CoSn2 in Fm-3m, -1% biaxial strain in the (001) plane; PBEsol+DMFT; largest lasting magnetic moment of any d shell in the paramagnetic regime 0.106 μB; max. d-shell μ_inst 1.334 μB; quasiparticle mass enhancement factor m*/mb 1.246
PtNi in R3̄m; PBEsol+DMFT; largest lasting magnetic moment of any d shell in the paramagnetic regime 0.522 μB; max. d-shell μ_inst 1.054 μB; quasiparticle mass enhancement factor m*/mb 2.393
TaNb₂SiC₄ in P3m1, pressure: 4.5 GPa; PBEsol+DMFT; largest lasting magnetic moment of any d shell in the paramagnetic regime 0.094 μB; max. d-shell μ_inst 1.617 μB; quasiparticle mass enhancement factor m*/mb 1.034
KCoO₂ in P4/nmm, (001)-plane biaxial strain: -1%; PBEsol+DMFT (remark: not the ground state); largest lasting magnetic moment of any d shell in the paramagnetic regime 3.644 μB; max. d-shell μ_inst 3.683 μB